Simulation summary

According to ωB97M-V/C-PCM//B3LYP-D4, the reaction of H₃O⁺(aq) with the GeO₂ model cluster Ge(OGeH₃)₂(OH)-OGeH₃ that hydrolyzes the Ge–O bond (3 further explicit waters, etchant at 1 mol/L, an alternative to the lowest path found, associative path) (remark: this method missed its lab check; probably too high, as the hydronium must stay beside the bond) has a Gibbs energy of activation at 25 °C taken as the largest increase from the reactants or any preceding minimum of 53.2 kJ mol⁻¹.

At the r2SCAN+rVV10//rev-vdW-DF2 level, SiBrI₂* → SiI₂* + Br* on Si-terminated HfSi(210) (b < c < a) (remark: the same calculation in rev-vdW-DF2 missed its lab check; the saddle is mainly another motion than the bond's breaking; further bonds break past the saddle) shows a barrier height from the adsorbed reactant to the transition state of 0.08 eV.

At the DFT (r2SCAN) level, an In atom (neighbours O at 2.07, 2.11, 2.27 and 2.38 Å; H at 1.78 Å; nearest metal Ga at 3.28 Å; 1.65 Å from the defect) at an O vacancy holding one H (charge -1; as H on metal; the missing O was bonded to 2 In and 1 Ga; nearest metals In at 1.6 Å, Ga at 2.4 Å, In at 2.4 Å, Ga at 2.8 Å and Zn at 3.1 Å) in amorphous In-Ga-Zn-O (In:Ga:Zn = 2:3:1) (remark: not checked against measurements; a learned potential made the glass; metals trap two of the electrons, and in HSE06 such forms are almost never as stable as charge +1; without the cell's charged background, about 0.2 eV higher per unit of positive charge; with the core hole its sign may differ) shows an In 1s BE shift (initial state only) vs. mean In BE of the defect-free film of -0.06 eV and a change in the atom's initial-state In 1s binding energy on introducing the defect of -0.04 eV.

At the DD-PBE0 on r2SCAN geometries level, Rh interstitial in a-CaMgSi₂O₆ (charge +1, Fermi level at mid-gap, mean over cells' lowest sites) (remark: not checked against measurements; a learned potential made the glass) shows an incorporation energy relative to an isolated Rh atom of -2.52 eV.

At the DFT (r2SCAN) level, S bound to the Ir vacancy in IrSi (space group No. 62) (S next to 4 Si and 1 Ir) (remark: not checked against measurements) shows an interstitial S–vacancy binding energy without zero-point correction (positive = attractive) of 2.27 eV and an E_bind(S_i–vacancy) incl. ZPE (attraction positive) of 2.30 eV.

At the r2SCAN ΔSCF on r2SCAN+rVV10 geometries level, a surface Zn atom (bonded to 3 S, and to Cl and Hf of the adsorbate; 0.5 Å below the adsorbate-free surface's top heavy atom) beside intact adsorbed HfCl4 on bare zinc-blende ZnS(110) (coverage 0.82 per nm²) (remark: its lab check passed, but had no case like this) shows a XPS chemical shift of Zn 2p3/2 from the substrate component of 0.23 eV, a ΔBE_initial(Zn 2p3/2) vs. substrate peak of 0.10 eV and a Zn 2p3/2 core-level shift from the substrate line (final-state part only) of 0.13 eV.

At the HSE06 ΔSCF level, an O atom (bonded to 2 Si at 1.63 to 1.64 Å with an angle of 134°; 4.0 Å from the defect's centre; 2.6 Å into the amorphous SiO2 from the interface) at an O vacancy (charge 0; 5.6 Å into the amorphous SiO2 from the interface) in a stack of SiO₂ on strained Si₀.₅Ge₀.₅(001) lattice-matched in plane to Si (remark: atoms' shifts narrowly missed their lab check; one small model of the interface; the alloy is an ordered stand-in) shows an O 1s core-electron binding energy shift (ΔCEBE), zeroed at the interior average of the amorphous SiO₂ film without the defect of -0.05 eV.

At the r2SCAN+rVV10 level, a ZrN/Hf₀.₅Zr₀.₅O₂/ZrN capacitor (polar Pca2_1 (001) film, (110) electrodes, short-circuited) (8 cation planes thick, ordered alloy, rock-salt ZrN strained to fit the film, abrupt single-domain model, polarization counted from cubic fluorite, at the interface that the polarization points away from) (remark: not checked against measurements; the electrode is strained by up to 6.4%; an electrode reconstructed; the film reconstructed here) shows a number of contacts per unit area between film Zr and electrode N atoms of 2.5 per nm², a min. contact length (film Zr to electrode N) of 2.06 Å, an avg. contact length, film Zr to electrode N of 2.17 Å, a number of contacts per unit area between film O and electrode Zr atoms of 15.1 per nm², a min. contact length (film O to electrode Zr) of 2.09 Å and an avg. contact length, film O to electrode Zr of 2.18 Å.

At the r2SCAN-D4/SMD//B3LYP-D4 level, the aqueous cleavage of the Si-N bond of SiF3-NHSiH3 (a cluster model of silicon nitride) by H3PO4 with H3O⁺ (3 further explicit waters, etchant at 1 mol/L, its parts already together, associative path) (remark: this method missed its lab check; in ωB97M-V/SMD it lies below a neighboring minimum, so is no barrier from that side) shows a ΔG‡(TS1) vs. separated reactants (Si–O formation, 25 °C) of 36.0 kJ mol⁻¹.

According to DFT (r2SCAN), PtAl₂ (space group No. 225) (fluorite-type structure, in uniaxial strain normal to (100), lateral lattice held) (remark: past the first instability in r2SCAN) has a relative change in volume ΔV/V_0 under 45% tensile strain of 45.0 %, a relative change in volume ΔV/V_0 under 48% tensile strain of 48.0 %, a relative change in volume ΔV/V_0 under 51% tensile strain of 51.0 %, a relative change in volume ΔV/V_0 under 54% tensile strain of 54.0 % and a relative change in volume ΔV/V_0 under 57% tensile strain of 57.0 %.

At the hybrid DFT (HSE06) level, the Ba_{Hf}-Ba_{Hf} complex in baddeleyite-type HfO₂ (charge -1, spin 1/2, about C1 symmetry, nucleus: O with 1 O at 2.01 Å and 3 Hf at 2.07 to 2.28 Å, 2.01 Å from the atom with the most spin) (remark: this charge is never the stable one) shows an integrated p spin density inside the atomic PAW sphere of 0.370 electrons.

According to r2SCAN+rVV10 on r2SCAN geometries, cleavage along a (111) plane doped with In at Rh sites in Rh (space group No. 225) (4.0 In per nm² or 1 per 4 primitive cells of the plane, neutral cell, cut between atomic planes 2.19 Å apart) (remark: not checked against measurements; r2SCAN probably overstates the clean faces' magnetism) has a relaxed work of separation W_sep (both surfaces combined) of 4.55 J m⁻².

According to RPBE//rev-vdW-DF2, the reaction NiCp(NO)* → Ni(cyclo[CCHCHCHCH])(NO)* + H* on Ni-terminated δ-Ni2Si(100) (axes b < a < c) precovered with 15.3 Si per nm² (1.05 nm² cell) (remark: a lower path, on which other bonds change too, may exist) has a barrier height from the adsorbed reactant to the transition state of 2.52 eV and a TS energy vs. gas-phase reactant of 1.51 eV.

According to DFT (PBEsol), Re diffusion along the coincidence-site-lattice interface between Mo(110) and Ti-terminated TiN(111) (matched at 14:13 surface cells, rotated by 0.8°, TiN strained by 0.2% and -2.7%) (remark: the same calculation in r2SCAN missed its lab check; an idealized interface) has a sum of migration energy along [-111] and any defect formation energy of 4.15 eV and a sum of migration energy along [1-12] and any defect formation energy of 4.15 eV.

According to LAK on r2SCAN geometries, a Ga atom (bonded to 5 O; to 4 O without the defect; 3.40 Å from the defect) at an O vacancy (charge +2; the missing O was bonded to 2 Ga and 1 Zn; nearest metals Zn at 2.2 Å, Ga at 2.9 Å, Ga at 3.4 Å, Ga at 3.4 Å and Zn at 3.4 Å) in amorphous Ga-Zn-O with Ga:Zn = 2:1 (remark: such values missed their lab check; a learned potential made the glass; includes a lasting rearrangement of the glass; the sign means little, as η is near 1) has a gallium-71 quadrupolar coupling C_Q of -8.5 MHz.

At the r2SCAN+rVV10 level, the band of the bend of GeH bonded to three Ge (2 modes per cell) at the reacting site before the step Ge-H* + Hf(NEtMe)4 → Ge-NEtMe* + HfH(NEtMe)3 on H-saturated Ge(100)-2×1 (two H per dimer, one on each Ge) (1.3 nm² cell) shows a harmonic frequency ω of the band's lowest-frequency mode of 552 cm⁻¹ and a harmonic vibrational frequency of the band's highest mode of 557 cm⁻¹.

According to LAK on r2SCAN geometries, a Ga atom (bonded to 4 O; 3.71 Å from the defect) at an O vacancy holding one H (charge +1; as H on metal; the missing O was bonded to 3 Ga; nearest metals Ga at 1.9 Å, Ga at 2.1 Å, Ga at 2.1 Å, Ga at 3.0 Å and Ga at 3.2 Å) in glassy Ga₂O₃ (remark: such values missed their lab check; a learned potential made the glass; the sign means little, as η is near 1) has a gallium-71 quadrupolar coupling C_Q of 21.8 MHz.

At the DFT (r2SCAN) level, the recoil ejection of F from the surface of clean Al(110) surface after addition of 17.8 F/nm² (kick along the outward normal to the F atom, which has 2 F-Al bonds to the surface and is outermost, 0.90 nm² cell at 0 K) (remark: this method missed its lab check on differences between elements' cohesive energies) shows an unrelaxed removal energy of neutral F (all atoms fixed) of 7.97 eV.

According to DFT (PBEsol), P42/nmc tetragonal Hf₀.₂₅Zr₀.₇₅O₂, Ba on 3.12% of cation sites, compensating O vacancies on 1.56% of O sites (stress-free, one quasi-random Zr24Hf7BaO63 cell) (remark: not checked against measurements; the tetragonal cell is distorted, and is tetragonal only on average) has a calculated E_g (counting any defect levels) of 3.93 eV.

At the rev-vdW-DF2 level, AlCl3 adsorbed on Al-terminated θ-CuAl2(001) precovered with 1.1 iPr-amd per nm² (1.83 nm² cell, iPr-amd: N,N'-diisopropylacetamidinate) shows a net adsorbate charge (Bader partitioning of the electron density) of -1.26 e, a ΔWF on adsorption of 0.51 eV and a top harmonic vibrational frequency of the adsorbed species of 471 cm⁻¹.

According to optB88-vdW//rev-vdW-DF2, the reaction MoH2Cp2(g) + 2 SiH4(g) → MoSi2(s) + 10/3 CH3CCH(g) + 10/3 H2(g) (remark: this method missed its lab check, putting depositions too far uphill) has a ΔE_elec of reaction of 2.74 eV, a Gibbs free energy change at 200 °C for gaseous reactants and products each at 1 bar of -0.06 eV, a Gibbs free energy change at 300 °C for gaseous reactants and products each at 1 bar of -0.63 eV and a Gibbs free energy change at 400 °C for gaseous reactants and products each at 1 bar of -1.21 eV.

At the RPBE//rev-vdW-DF2 level, the reaction CH3C(C)(O)O* → CH3C(O)O* + C* on Ir(100) (remark: not checked against measurements) shows a ΔE of reaction with adsorbates at infinite separation of -1.64 eV.

At the LAK on r2SCAN geometries level, an O atom (of a hydroxyl; neighbours Zn at 2.05 Å (which has 5 O), In at 2.20 Å (6 O); H at 0.969 Å; 0.97 Å from the defect) at interstitial H (charge +1; as a hydroxyl; nearest metals Zn at 2.4 Å, In at 2.6 Å, In at 2.8 Å, In at 2.8 Å and In at 3.4 Å) in amorphous In-Zn-O with In:Zn = 2:1 (remark: such values missed their lab check; a learned potential made the glass; includes a lasting rearrangement of the glass) shows a ¹⁷O NMR quadrupolar coupling parameter C_Q of -6.93 MHz and an asymmetry parameter of the nuclear quadrupole interaction of 0.60.

According to G0W0@ωB97X-D3(BJ)//ωB97X-D3(BJ), gaseous SiCl3(NMe2) (name: trichloro(dimethylamino)silane) has an electron binding energy of occupied level 1, numbered downward from the highest with degenerate levels taken together of 9.5 eV, an electron binding energy of occupied level 2, numbered downward from the highest with degenerate levels taken together of 11.7 eV, an electron binding energy of occupied level 3, numbered downward from the highest with degenerate levels taken together of 12.0 eV, an electron binding energy of occupied level 4, numbered downward from the highest with degenerate levels taken together of 12.5 eV, an electron binding energy of occupied level 5, numbered downward from the highest with degenerate levels taken together of 12.7 eV and an electron binding energy of occupied level 6, numbered downward from the highest with degenerate levels taken together of 13.7 eV.